Calculations on hafnium zirconium titanium nitride (Hf3ZrTi2N6) (No. 6) with PET-OMat-S (machine-learned potential) yield a volume of 11.1 Å³ per atom.

Calculations on PtNiSiGe (No. 4) with rev-vdW-DF2 yield a calculated band gap of 0.00 eV.